fluorinated monoclinic ZrO2(-111) surface at a F coverage of 18.0 nm⁻², reaction Zr* + 4 F* + 4 C2H6(g) → Zr vacancy + Zr(C2H5)4(g) + 4 HF(g) at a top Zr atom (originally bonded to 6 F; already out on the surface, 6.4 Å from its lattice site), restructured surface, 1.33 nm² supercell by HSE06-D3(BJ)//r2SCAN+rVV10 (remark: r2SCAN+rVV10 missed its lab check on which materials etch; the surface has many rebuilt forms, and lower ones may exist; the surface is metastable, as it has a lower form) -> overall reaction energy per atom removed 12.30 eV
amorphous Ga-Zn oxide (Ga:Zn = 5:1), O atom (bonded to 2 Ga and 1 Zn; 3.44 Å from the defect) at an O vacancy holding one H (charge -1; as H on metal; the missing O was bonded to 3 Ga and 1 Zn; nearest metals Ga at 1.6 Å, Ga at 1.7 Å, Ga at 2.3 Å, Zn at 2.6 Å and Ga at 3.4 Å) by LAK on r2SCAN geometries (remark: such values missed their lab check; a learned potential made the glass; metals trap two of the electrons) -> ¹⁷O QCC (C_Q) 5.35 MHz